DFT results

Q: What does hybrid DFT (HSE06) give for Cu$_{2}$InGaS$_{4}$ [I$\bar{4}$2m]?
A: The calculated minimum direct band gap is 1.43 eV.

Q: What does DFT (r2SCAN) give for Zn$_{3}$BeS$_{4}$ [Pm]?
A: The volumetric mass density is 3.80 g/cc, the E$_{hull}$ (compound itself excluded from the hull) is 28 meV per atom and the cohesive energy is 3.52 eV atom⁻¹.

Task: estimate the r2SCAN+rVV10 result for SrPtS [Pnma] (gap: HSE06, wavelength: 589, thickness: 500).
Answer: calculated Kane energy E$_{P}$ of the lowest direct interband transition 1.50 eV

Task: estimate the PBEsol with the coupling to phonons result for LuPdZn [P$\bar{6}$2m].
Answer: Sommerfeld coefficient 8.34 mJ/(mol K²)